Cs2SeF2Br2Cl2 [Fmmm] by DFT (r2SCAN) => hole effective mass m_h* harmonically averaged over directions 2.260 m0, highest zone-center phonon frequency of the computed cell 448.7 cm-1
Cs2RbTlF4 [P2/m] by HSE12s (remark: doubtful) => hole effective mass m_h* harmonically averaged over directions 1.771 m0